interstitial oxygen in amorphous indium gallium zinc oxide (In:Ga:Zn = 1:1:2), at a site where it rests at charge 0 as a peroxide ion, with O bonded to Ga at 1.90 Å, In at 2.47 Å, and O bonded to Ga at 1.89 Å, Zn at 2.03 Å
functional: HISS
remark: a learned potential made the glass; not checked against measurements, and a related check on crystals missed; a single hole may be bound too weakly; one site in one model; a lower form of another sort isn't counted
transition level below conduction band (0/-1): 0.09 eV
transition level above valence band (0/-1): 3.38 eV

gas-phase dissociative ionization e⁻ + Nb(NtBu)(OH) → Nb(OH)⁺ + NtBu + 2 e⁻
functional: ωB97M-V//ωB97X-D3(BJ)
remark: not checked against measurements; a ground state's spin is unsure
thermochemical threshold energy at 0 K: 11.69 eV

dissociative electron attachment to gas-phase CrOCl₄ yielding Cl⁻ and CrOCl₃
functional: B2GP-PLYP-D3(BJ)//ωB97X-D3(BJ)
remark: not checked against measurements; spin-contaminated
thermochemical threshold energy at 0 K: -2.22 eV

monoclinic HfO2 (P21/c), Cu on Hf's site, charge +1, spin 1, about C1 symmetry, nucleus: Hf with 7 O at 2.03 to 2.32 Å, 2.32 Å from the atom with the most spin
functional: PBEsol on HSE06 geometries
remark: a lower, rearranged state exists; the ground state is unsure
net spin on the atom (in its Voronoi cell): -0.013 electrons

C (Fd-3m), Cu on C's site, charge -2, spin 1/2, about Cs symmetry, nucleus: C with 4 C at 1.53 to 1.55 Å, 3.96 Å from the atom with the most spin, mean of 2 alike
functional: r2SCAN on HSE06 geometries
remark: in a test radical the isotropic part was over 25% off the all-electron value
isotropic ¹³C hyperfine coupling a: 27.5 MHz
axial ¹³C hyperfine coupling b (A∥ = a + 2b): 3.07 MHz

the gas-phase reaction Ti(OMe)3(OiPr) → TiH(OMe)3 + Me2CO
functional: r2SCAN-D4//PBE0-D3(BJ)
remark: not checked against measurements
reaction enthalpy at 298 K: 205.6 kJ/mol

cyclo[CCHCHCHCHCH] adsorbed on Al-terminated RuAl(100) precovered with 7.4 Al per nm², 1.07 nm² cell
functional: optB88-vdW//rev-vdW-DF2
remark: the same calculation in rev-vdW-DF2 missed its lab check on clean surfaces
formation energy (against CH4(g) and H2(g)): 5.88 eV
change in adsorption energy from the clean surface (positive if weaker): -0.03 eV

Al1 Pt1 (P2₁3), Cl substituting for Pt in an off-center position
functional: LAK + defect scattering theory
remark: not checked against measurements; only the initial slope, as a whole at.% may add far less
residual resistivity in the dilute limit: 278 μΩ cm per at.%

vitreous Hf₂Si₂O₅N₂, reaction Si-N + H2O → Si-OH + H-N of one molecule with one Si-N bond, at one 1.69 Å bond picked as typical, with the attacked Si bonded to 2 O and 2 N, and the leaving N to 3 Si at angles of 120° and 151° to the bond
functional: r2SCAN+rVV10
remark: barely checked against measurements; a learned potential made the glass; other bonds change too; probably about 0.2 eV too low, to judge by coupled cluster on molecules; the search is unsure in glasses with a metal; the attacked bond doesn't fully break
transition-state energy (relative to the free gas and the empty glass): 1.49 eV

formation of AlBr₂* and N(CH₃)₂* from Al(N(CH₃)₂)Br₂* on the Al₃Ta(110) surface terminated by aluminum
functional: rev-vdW-DF2
remark: this method puts whole depositions too far uphill
reaction energy (each species adsorbed separately): 0.59 eV

gas-phase dissociation InH(NEtMe) → InH + NEtMe
functional: CCSD(T)//ωB97X-D3(BJ)
remark: not checked against measurements
bond dissociation energy at 0 K: 1.11 eV

V2AlC (P63/mmc), Si migration by the vacancy mechanism, on Al's site, paired with a vacancy of Al
functional: HSE06 on r2SCAN geometries
remark: not checked against measurements; a hybrid on so coarse a k-mesh is unreliable in a metal; activation energies built on it missed their lab check
migration barrier (within the (001) plane): 0.84 eV

N at the (10-13)[1-210] symmetric tilt grain boundary in hcp Ru, interstitial, 2.25 solute atoms per nm²
functional: LAK + Landauer transport
remark: the same calculation in r2SCAN missed its lab check on pure metals' clean boundaries; may not be converged
specific resistance added to the clean boundary's: 0.076 fΩ m²
specific resistance: 0.394 fΩ m²
mean electron reflection probability: 41.0 %
Landauer conductance per area: 1.041 ×10¹⁵ S/m²

W (110), bare, reaction Hf(NMe2)4 → Hf(NMe2)3* + NMe2* (Hf(NMe2)4 = tetrakis(dimethylamido)hafnium) at a full inhibitor layer of acetic acid (bound by AcOH → C2H3O2* + ½ H2; 7.4 per nm²), 1.48 nm² cell
functional: r2SCAN+rVV10
remark: not checked against measurements; from a constrained structure, not a true saddle; the inhibitors move aside, over an unknown barrier
transition-state energy (relative to the separated reactants): 5.64 eV
activation barrier (from the adsorbed state): 6.25 eV
shift of the transition-state energy by the inhibitor (inhibited less uninhibited surface, each at its best site): 9.23 eV

gaseous CHF2O, name: difluoromethoxy radical
functional: B2GP-PLYP-D3(BJ)//ωB97X-D3(BJ)
adiabatic electron affinity: 3.75 eV

layered hexagonal (held flat) AlN with Zn on 25% of the cation sites and Hf on 25% of the cation sites, stress-free, one quasi-random Al24Zn12Hf12N48 cell
functional: r2SCAN+rVV10
effective coordination number of Al: 4.3
mean bond length of Al: 1.960 Å
effective coordination number of Zn: 4.2
mean bond length of Zn: 2.085 Å
effective coordination number of Hf: 4.6
mean bond length of Hf: 2.090 Å

gas-phase DEA reaction IrCl₂(OH) + e⁻ → IrCl(OH)⁻ + Cl
functional: PBE0-D3(BJ)//ωB97X-D3(BJ)
remark: not checked against measurements; a ground state's spin is unsure
thermochemical threshold energy at 0 K: 0.39 eV

amorphous In-Ga oxide (In:Ga = 3:1), Ga atom (neighbours O at 1.88, 1.92, 1.94 and 2.11 Å; H at 1.67 Å; nearest metal In at 3.00 Å; 1.67 Å from the defect) at an O vacancy holding one H (charge -1; as H on metal; the missing O was bonded to 3 In and 1 Ga; nearest metals In at 2.0 Å, Ga at 2.1 Å, In at 2.5 Å, In at 3.3 Å and In at 3.6 Å)
functional: LAK ΔSCF on r2SCAN geometries
remark: not checked against measurements; a learned potential made the glass; it may ionize in a larger cell; metals trap two of the electrons, and in HSE06 such forms are almost never as stable as charge +1; includes a lasting rearrangement of the glass; without the cell's charged background, about 0.2 eV higher per unit of positive charge
core-level Ga 2p binding-energy shift (relative to its element's mean in the defect-free film): 0.23 eV

amorphous InGaZnO₄ with a surface OH density of 6.9 nm⁻², C atom (bonded to 3 H and N; C-N 1.46 Å) of intact adsorbed ZrCp(NMe2)3, coverage 0.86 per nm²
functional: PBEsol ΔSCF on r2SCAN+rVV10 geometries
remark: not checked against measurements; one small patch, and a learned potential made the glass; the surface is metastable, as it has a lower form; at best metastable, as a reacted form is lower
core-level C 1s binding-energy shift (relative to C bonded to 3 H and N in gaseous ZrCp(NMe2)3): -1.20 eV

gaseous SeMe(NHMe), name: methyl(methylamido)selenium
functional: ωB97M-V//ωB97X-D3(BJ)
remark: not checked against measurements
vertical ionization energy: 8.47 eV
adiabatic ionization energy: 7.52 eV

7-layer WS₂ with AbA BcB CaC AbA BcB CaC AbA stacking, sites lettered from the bottom, anions in capitals
functional: r2SCAN+rVV10
remark: not checked against measurements
mean electrostatic potential at layer 2's atoms minus layer 1's (from the bottom): -46.2 mV
electron transfer upward from layer 1 to layer 2: 1.64 ×10¹² cm⁻²
mean electrostatic potential at layer 3's atoms minus layer 2's (from the bottom): -54.7 mV
electron transfer upward from layer 2 to layer 3: 1.69 ×10¹² cm⁻²
mean electrostatic potential at layer 4's atoms minus layer 3's (from the bottom): -55.4 mV
electron transfer upward from layer 3 to layer 4: 1.70 ×10¹² cm⁻²

substitutional F at the O site in a-InGaZnO with In:Ga:Zn = 2:1:2, at an O site originally bonded to Zn at 1.97 Å, In at 2.04 Å, In at 2.09 Å
functional: DD-PBE0
remark: a learned potential made the glass; not checked against measurements; one site in one model
transition level below conduction band (+1/-1): -1.12 eV

strained Ge₀.₈₇₅Sn₀.₁₂₅(001)-(2×1):H, lattice-matched in plane to Ge (−1.9%), with the reaction site excluded from the H coverage, reaction Cl* + H* → HCl(g) (recombinative desorption) at the two atoms of one dimer (Ge-Cl and Ge-H), 2.56 nm² cell
functional: transition-state theory on rev-vdW-DF2//r2SCAN+rVV10
remark: r2SCAN+rVV10 missed its lab check on barriers; one random arrangement of the alloy; the products lie above the transition state
log10 of the rate constant of crossing the barrier in s⁻¹ (300 °C): 0.9
log10 of the rate constant of crossing the barrier in s⁻¹ (400 °C): 2.7
log10 of the rate constant of crossing the barrier in s⁻¹ (500 °C): 4.1

gaseous S3, name: trisulfur
functional: r2SCAN-D4//ωB97X-D3(BJ)
remark: not checked against measurements
adiabatic ionization energy (the cation is rearranged): 9.26 eV
vertical electron affinity: 2.26 eV
anion vertical detachment energy: 2.52 eV